Simulation summary

- PtAl (space group P4/mmm), (110) surface, 13.7 Å film: DFT (LDA) (remark: doubtful: it includes the strain energy of another functional's geometry) surface energy per unit area 1.34 J/m2
- Si2CGe(110) (space group Pmc2_1), 15.1-Å-thick slab: DFT (PBE) surface energy per unit area 0.50 J/m2